Calculated properties

According to DFT (r2SCAN), Ir3S8 (R-3) has a maximum integrated spin magnetization within an atomic sphere of 0.22 Bohr magnetons.